Computed values

Ga<sub>3</sub>AsP<sub>2</sub> (P2<sub>1</sub>), Ga-site Sn (site 2 of 3), 1 in 12; DFT (PBEsol) (remark: doubtful); ΔE<sub>sub</sub>: 1.44 eV
HfZrS4 (P2/m), Cl substituting for S (next to 1 Hf and 2 Zr), under +2% of biaxial strain in the (100) plane ({0001} on the underlying hexagonal axes), 1 in 16; PET-MAD-S 1.6+D3(BJ) (machine-learned potential); ΔE<sub>sub</sub>: -0.77 eV
strontium zirconium titanium oxide (Sr<sub>2</sub>ZrTiO<sub>6</sub>) (I4/m), Sr-site Ca, 1 in 6; r2SCAN meta-GGA; ΔE<sub>sub</sub>: 0.31 eV
chalcopyrite magnesium silicon arsenide, As-site Ge, 1 in 16; vdW-DF2 (remark: doubtful: it includes the strain energy of another functional's geometry); ΔE<sub>sub</sub>: 1.33 eV
intermetallic Ag<sub>3</sub>Cu<sub>3</sub>AlSn (Pm), Cu-site Pd (site 1 of 3), 1 in 12; PET-OMAD-S (machine-learned potential); ΔE<sub>sub</sub>: -0.94 eV
intermetallic LiPdGa<sub>2</sub> (Fm-3m), Ga-site Pb, 1 in 16; DFT (PBE); ΔE<sub>sub</sub>: 1.06 eV
CuC<sub>2</sub>N<sub>2</sub>S<sub>2</sub>, Cu-site Li in a sheet, 1 in 5; RPBE (remark: doubtful: it includes the strain energy of another functional's geometry); ΔE<sub>sub</sub>: -1.79 eV
zirconium tantalum carbide (ZrTa<sub>4</sub>C<sub>5</sub>) (R-3m), C-site Cl (site 2 of 3), 1 in 20; r2SCAN+SOC (remark: doubtful: it includes the strain energy of another functional's geometry); ΔE<sub>sub</sub>: 2.35 eV
cobalt nickel silicide (CoNi<sub>3</sub>Si<sub>8</sub>) (Cmmm), Ni-site Fe (site 1 of 2), 1 in 6; r2SCAN meta-GGA; ΔE<sub>sub</sub>: 0.18 eV
cubic palladium diselenide, Se-site S, 1 in 16; SevenNet-l3i5 (machine-learned potential); ΔE<sub>sub</sub>: 0.17 eV
ordered Cd<sub>0.5</sub>Zn<sub>0.5</sub>As<sub>2</sub> (F222), As-site Ge, 1 in 16; DFT (PBE); ΔE<sub>sub</sub>: 1.03 eV
beta-trisilicon tetranitride, N-site C (site 2 of 2), 1 in 16; DFT (PBE); ΔE<sub>sub</sub>: 3.35 eV
VWN2 (Imm2), Nb substituting for V, 1 in 8; DFT (PBEsol); ΔE<sub>sub</sub>: 0.53 eV
Cd<sub>3</sub>SeTe<sub>2</sub> (P3m1), Se-site Cl (site 1 of 2), 1 in 6; DFT (PBEsol); ΔE<sub>sub</sub>: 0.30 eV
HfSTe, Te-site Cl in a sheet, 1 in 12; PET-MAD-S 1.6 (machine-learned potential); ΔE<sub>sub</sub>: -1.74 eV
hafnium zirconium titanium nitride (Hf<sub>2</sub>ZrTiN<sub>4</sub>) (Pmmm), N-site Cl (next to 4 Hf and 2 Ti), 1 in 16; DFT (PBEsol); ΔE<sub>sub</sub>: 4.57 eV